Crystal; Space group; experiment; Method; Remark; Result
ordered CrSe0.25S0.75; I4/mmm; -; r2SCAN+rVV10; -; "maximum local magnetic moment 3.48 μB; saturation magnetization 0.00 T; absolute value of the spin polarization at EF 2 %; magnetic energy difference ΔE = E_other − EFM (lowest-energy other order) -64 meV per magnetic atom"
Fe4W3V9Sb2; Imm2; -; r²SCAN; the magnetic order is undecided; "maximum local magnetic moment 2.60 μB; saturation magnetization 0.00 T; absolute value of the spin polarization at EF 0.00 %"
Mg14GdLiSe16; I4/mmm; -; HSEsol; the magnetic order is undecided; "maximum local magnetic moment 6.99 μB; saturation magnetization 0.12 T; magnetic energy difference ΔE = E_other − EFM (lowest-energy other order) 0.0 meV per magnetic atom"
Ga2Sr5Ge; I4/mcm; -; r²SCAN; the magnetic order is undecided; "maximum local magnetic moment 0.07 μB; saturation magnetization 0.06 T; absolute value of the spin polarization at EF 62 %"
Ho5Th3Os2Al2; F-43m; -; r²SCAN; "4f moments left out; the magnetic order is undecided"; "maximum local magnetic moment 0.11 μB; saturation magnetization 0.03 T; absolute value of the spin polarization at EF 11 %; magnetic energy difference ΔE = E_other − EFM (lowest-energy other order) 1.4 meV per magnetic atom"
Mg16Ca7LiF48; P2; -; r²SCAN; the magnetic order is undecided; "maximum local magnetic moment 0.47 μB; saturation magnetization 0.01 T; magnetic energy difference ΔE = E_other − EFM (lowest-energy other order) 0.0 meV per magnetic atom"
LiMgFeCr2VO8; C2/m; -; r²SCAN; the magnetic order is undecided; "maximum local magnetic moment 3.88 μB; saturation magnetization 0.00 T"
FeNi3; Cmmm; "FeNi3 (Cu3Au type, Pm-3m): ordered moment = 2.97 μB (for Fe, ordered, neutron diffraction); FeNi3 (Pm-3m): saturation magnetisation = 1.21 T (aged for maximum atomic ordering, approximate value)"; r²SCAN; -; "maximum local magnetic moment 3.05 μB; saturation magnetization 1.38 T; absolute value of the spin polarization at EF 66 %; magnetic energy difference ΔE = E_other − EFM (lowest-energy other order) 84 meV per magnetic atom"